Calculated properties

compound	system	functional	remark	result
bare RuAl(110)	ordered monolayer of the phosphonic acid C11H25O3P (R-PO(OH)2 → RPO3H* + ½ H2, R = undecyl), 3.19 molecules per nm², 2 per cell	rev-vdW-DF2	not checked against measurements; r2SCAN+rVV10's magnetism here may be an artefact	energy of reaction per attached molecule starting from the unfunctionalised substrate and the gas (negative if downhill) -2.78 eV; areal reaction energy ΔE/A (uncoated surface and gas as reference, ΔE < 0 favorable) -8.9 eV/nm²; Φ_bare 4.95 eV
bare Co(0001)	ordered monolayer of the phosphonic acid C6H6F9O3P (R-PO(OH)2 → RPO3H* + ½ H2, R = 1H,1H,2H,2H-perfluorohexyl), 2.72 molecules per nm², 1 per cell	r2SCAN+rVV10 on rev-vdW-DF2 geometries	not checked against measurements	energy of reaction per attached molecule starting from the unfunctionalised substrate and the gas (negative if downhill) -2.10 eV; Φ_bare 5.10 eV
clean Ta(110)	ordered monolayer of the thiol C6H5F9S (R-SH → RS* + ½ H2, R = 1H,1H,2H,2H-perfluorohexyl), grafting density 3.72 molecules/nm², 2 per simulation cell	optB88-vdW on rev-vdW-DF2 geometries	not checked against measurements	energy of reaction per attached molecule starting from the unfunctionalised substrate and the gas (negative if downhill) -3.38 eV
uncoated Cu2O(111) substrate	ordered monolayer of the carboxylic acid C7HF5O2 (R-COOH → RCOO* + H*, R = pentafluorophenyl, H* on a surface anion), grafting density 2.15 molecules/nm², 2 per simulation cell	BEEF-vdW on rev-vdW-DF2 geometries	not checked against measurements; a non-stoichiometric surface may be more stable; protons moved, so the layer isn't quite the equation's product; includes a rearrangement of the surface	energy of reaction per attached molecule starting from the unfunctionalised substrate and the gas (negative if downhill) -1.67 eV
bare β-Ga2O3(010)	ordered monolayer of the amine C18H39N (R-NH2 → RNH2*, R = octadecyl), 1.46 molecules per nm², 1 per cell	r2SCAN+rVV10 on rev-vdW-DF2 geometries	not checked against measurements; the uncoated surface has a lower, rebuilt form	energy of reaction per attached molecule starting from the unfunctionalised substrate and the gas (negative if downhill) -3.52 eV
theta-TaN(0001) terminated by Ta	ordered monolayer of the thiol C6H6S (R-SH → RS* + ½ H2, R = phenyl), grafting density 3.36 molecules/nm², 1 per simulation cell	rev-vdW-DF2	not checked against measurements; the uncoated surface has a lower, rebuilt form; a ring has leant over, and binds through its carbons	energy of reaction per attached molecule starting from the unfunctionalised substrate and the gas (negative if downhill) -4.00 eV; areal reaction energy ΔE/A (uncoated surface and gas as reference, ΔE < 0 favorable) -13.5 eV/nm²
Si(111), with one OH on each top Si atom	ordered monolayer of the aminosilane C16H37NSi (O-H* + R-SiMe2(NMe2) → O-SiMe2R* + HNMe2, R = dodecyl), grafting density 2.23 molecules/nm², 2 per simulation cell	r2SCAN+rVV10 on rev-vdW-DF2 geometries	not checked against measurements	energy of reaction per attached molecule starting from the unfunctionalised substrate and the gas (negative if downhill) -1.57 eV
clean Ag(111)	ordered monolayer of the sulfonic acid C10H5F17O3S (R-SO3H → RSO3* + ½ H2, R = 1H,1H,2H,2H-perfluorodecyl), grafting density 2.32 molecules/nm², 1 per simulation cell	optB88-vdW on rev-vdW-DF2 geometries	not checked against measurements	energy of reaction per attached molecule starting from the unfunctionalised substrate and the gas (negative if downhill) -1.94 eV